Computed values

LDA run on TiV5Mn4 (P4/mmm), (101) facet, film 11.2 angstroms in thickness finished: density of states within about 0.2 eV of the Fermi energy = 0.854 states/eV per atom